With r²SCAN+D3(BJ)-ATM, we obtain for monoclinic Ba3LaO4 (C2/m) an E_form of -2.91 eV atom⁻¹.
Calculations on Au_Cu in L12 PdCu3 (8.33% Au doping) with HSEsol yield a near-Fermi-level density of states (DOS, window half-width ≈ 0.4 eV) of 0.235 states/eV per atom.
Calculations on a (001) film of Co5Ni2 (~11 Å slab cut parallel to {210} of the cubic parent structure, with Fe occupying the outermost Co sites) with HISS (remark: doubtful: the run may have ended in a false, metastable or unconverged electronic or spin state) yield a near-Fermi-level density of states (DOS, window half-width ≈ 0.2 eV) of 0.121 states/eV per atom, a spin polarisation in the vicinity of the Fermi level of 43.81 % and a maximum local spin moment of 3.359 μ_B.
With PBEsol, we obtain for inverse Heusler Fe2CoAl (remark: doubtful: the average over energy may be far from the value at the Fermi level itself, and can even change the other way) a spin polarisation in the vicinity of the Fermi level of -8.43 %.
Calculations on the K2NiF4-type dibarium stannate (1 0 0) surface (6.2 Å thick film) with r2SCAN yield an ionization energy of 3.96 eV.
Calculations on the monoclinic SrSbS2I (0 1 0) surface (P2_1/m) (13.1 Å thick film) with HISS yield an ionization energy of 5.71 eV.
Calculations on the tetragonal HfZr2NbN4 (1 1 0) surface (P4/mmm) (4.5 Å thick film) with HSE06 yield a near-Fermi-level density of states (DOS, window half-width ≈ 0.2 eV) of 0.412 states/eV per atom.
Calculations on V_Ni[0] in cubic Y2IrNi (Fm-3m) (periodic cell with 32 atoms) with r²SCAN+rVV10 yield a near-Fermi-level density of states (DOS, window half-width ≈ 0.4 eV) of 0.506 states/eV per atom.